When monoclinic PdP$_2$ (palladium diphosphide) (C2/c) (uniaxial [001] strain of -1.6%) is calculated with GLLB-SC, the calculated band gap is 1.0 eV. When unstrained PdP2 (C2/c) is measured, the band gap is 0.65 eV.